{"formula": "SiO2 on Si(001)", "case": "Si dangling bond (backed by three O) (charge +1; 3.4 Å into the amorphous SiO2 from the interface; nearest its centre are Si at 0.0 Å, O at 1.6 Å and O at 1.6 Å) in a stack", "xc": "PBEsol on HSE06 geometries", "remark": "atoms' shifts narrowly missed their lab check; one small model of the interface", "defect-induced initial-state ΔEB(Si 2p) for one atom at a distance of 0.0 Å from the defect center [eV]": 2.33, "initial-state ΔBE(O 1s) due to the defect (avg. of 2 atoms, lower ΔBE of 2 site types 1.6 Å from defect center) [eV]": 1.50, "defect-induced initial-state O 1s binding-energy shift for one atom 1.6 Å from the defect center (higher-valued of 2 site types at that distance) [eV]": 1.61, "defect-induced initial-state ΔEB(O 1s) for one atom at a distance of 1.8 Å from the defect center [eV]": 2.97, "defect-induced initial-state ΔEB(Si 2p) for one atom at a distance of 2.5 Å from the defect center [eV]": 1.80, "defect-induced initial-state ΔEB(Si 2p) for one atom at a distance of 3.0 Å from the defect center [eV]": 0.83}
{"formula": "HfO2/N-incorporated SiO2 on (001) silicon", "case": "Si dangling bond (backed by three Si) (charge +1; 1.3 Å into the Si from the Si/SiO2 interface at the channel's upper face; nearest its centre are Si at 0.0 Å, Si at 2.3 Å and Si at 2.3 Å) in a stack", "xc": "PBEsol on HSE06 geometries", "remark": "atoms' shifts narrowly missed their lab check; one small model of the interface", "defect-induced initial-state ΔEB(Si 2p) for one atom at a distance of 0.0 Å from the defect center [eV]": 1.38, "defect-induced ΔEB(Si 2p) (initial state, one atom 2.3 Å from the defect center, 3rd highest of 3 distinct values there) [eV]": 0.27, "defect-induced initial-state Si 2p binding-energy shift for one atom 2.3 Å from the defect center (2nd highest value among 3 site types at that distance) [eV]": 0.39, "initial-state contribution to the defect-induced Si 2p binding-energy shift ΔEB of an individual atom 2.3 Å from the defect center (algebraically largest of 3 distinct shifts at that distance) [eV]": 0.72, "defect-induced initial-state ΔEB(O 1s) for one atom at a distance of 2.8 Å from the defect center [eV]": 0.38, "defect-induced ΔEB(Si 2p) (initial state, one atom 3.0 Å from the defect center, lower of 2 distinct values there) [eV]": 0.39}
{"formula": "SiO2/4H-SiC(11-20) interface", "case": "C dangling bond (backed by three Si) with added F (charge 0; 0.2 Å into the 4H-SiC from the interface; nearest its centre are C at 0.7 Å, F at 0.7 Å and Si at 2.1 Å) in a stack", "xc": "PBEsol on HSE06 geometries", "remark": "atoms' shifts narrowly missed their lab check; one small model of the interface", "defect-induced initial-state ΔEB(Si 2p) for one atom at a distance of 3.3 Å from the defect center [eV]": -0.05, "defect-induced initial-state ΔEB(Si 2p) for one atom at a distance of 3.4 Å from the defect center [eV]": -0.07, "initial-state ΔBE(C 1s) due to the defect (avg. of 2 atoms, lower ΔBE of 2 site types 3.6 Å from defect center) [eV]": 0.01, "defect-induced initial-state C 1s binding-energy shift for one atom 3.6 Å from the defect center (higher-valued of 2 site types at that distance) [eV]": 0.10}